GGA-PBEsol gives AlInAsSb (#25) a mean atomic volume of 28.4 Å3/atom.
LDA gives PbFCl-type LaSeF (#129) an electron effective mass m* of 0.46 m0.
LDA gives Ga$_{6}$PNSb$_{4}$ (#21) a mean atomic volume of 23.0 Å3/atom.
BEEF-vdW predicts that CrNb$_{6}$ (#12) has a mean atomic volume of 17.3 Å3/atom.
r2SCAN+D4 predicts that Li$_{4}$AgNBr$_{2}$ (#166) has an electron effective mass m* of 0.30 m0.
SCAN+rVV10 predicts that Al$_{2}$ZrSi (#63) has a calculated bandgap of 0.00 eV.
r²SCAN predicts that Zn$_{2}$Hg$_{2}$CdSe$_{5}$ (#160) ((0001) in-plane biaxial strain of +2.4%) has a lattice parameter a of 4.305 Å, a length of lattice vector c of 51.13 Å, a D$_{calc}$ of 6.309 g/cm³, an average nearest-neighbor distance ⟨d$_{NN}$⟩ of 2.564 Å, a shortest center-to-vertex distance in the Se coordination polyhedron of 2.445 Å and a longest Se bond length in the first coordination shell of 2.669 Å.
r²SCAN predicts that AlPd$_{2}$Ta (#123) ((001) in-plane biaxial strain of -1%) has a density of states N(E) averaged over approximately E$_{F}$ ± 0.2 eV of 0.592 states/eV per atom, a Fermi-surface average of v$_{F}$ of 5.345 10⁵ m/s, an elastic strain energy of 2.208 meV/atom and a mean in-plane stress (negative in compression) of -2.242 GPa.
HSE predicts that CuAgZr$_{4}$ (#65) has a calculated bandgap of 0.00 eV.
SevenNet-l3i5 (machine-learned potential) predicts that LiEu$_{4}$Ba (#123) has a G$_{VRH}$ of 5.66 GPa, an aggregate Young's modulus Y (VRH) of 14.12 GPa, a C11 of 18.07 GPa, a C12 of 2.15 GPa, a C13 of 7.60 GPa and a C33 of 13.30 GPa.
AM05 predicts that PdSrH$_{2}$ (#166) has a hole eff. mass (directional harmonic avg.) of 0.317 m0.
GGA-PBEsol predicts that RbP$_{3}$ (#140) (remark: doubtful) has an average ε$_{∞}$ of 5.879 and a direction-averaged n(0) of 2.425.
GGA-PBEsol predicts that Ga$_{2}$NP (#115) has a mean atomic volume of 15.3 Å3/atom.
r²SCAN predicts that PbCdGeO$_{4}$ (#26) ((100) in-plane biaxial strain of -0.8%) (remark: without LO-TO splitting) has a maximum zone-center phonon frequency (no LO-TO splitting) of 543 cm-1.
GGA-PBEsol gives In3GaP3As (Amm2) (+3% biaxial strain in the (001) plane) (remark: without LO-TO splitting) a maximum zone-center phonon frequency (no LO-TO splitting) of 320 cm-1.
r²SCAN predicts that CuAgHgSnSe2Te2 (C2) (+1.6% biaxial strain in the (010) plane) has a mean atomic volume of 29.4 Å3/atom.